Simulation summary

compound  symmetry  functional  result  expt.
BaGe$_2$O$_4$  P2$_1$/c  r²SCAN  ΔE$_f$ -2.13 eV/atom  -
Ba$_2$La$_4$Al$_3$Ti$_2$WO$_{18}$  P$\bar{3}$  HSE  largest atom-resolved magnetic moment 1.31 μ_B; energy of the lowest non-ferromagnetic order relative to the ferromagnetic state -14 meV per magnetic atom  -
HfCuAg$_2$  P4/nmm  r²SCAN  ΔE$_f$ 0.00 eV/atom  -
GeS$_2$  P4$_2$/nmc  r2SCAN+rVV10  ρ 3.42 g/cm^3; E$_{coh}$ 3.78 eV/atom  GeS2 (phase not stated): cohesive energy = 3.63 eV per atom (heats of formation); GeS2 (β (low-temperature form)): density = 2.99 g/cm³
Zr$_2$Zn$_2$Sn  Cmmm  r²SCAN  mean atomic volume 18.8 Å3/atom  -
Fe5Ir7  Cmmm  r²SCAN  ρ 16.78 g/cm^3; E$_{hull}$ (compound itself excluded from the hull) 112 meV atom⁻¹; E$_{coh}$ 6.16 eV/atom; total DOS at the Fermi energy 0.71 per eV per atom  -
infinite-layer CaCuO$_2$  -  spin-polarised G0W0@HSE06 (with r2SCAN+U's spin-orbit coupling added)  conduction band edge spin splitting (HSE06+G0W0 with SOC) 0.00 eV; HSE06+G0W0 band gap with spin-orbit coupling 3.22 eV; offset of the lowest unoccupied d level above the conduction band edge from HSE06-based G₀W₀ including spin-orbit coupling 0.26 eV  -
Mn5CP2  Cmcm  r2SCAN+rVV10  calculated energy gap 0.00 eV  -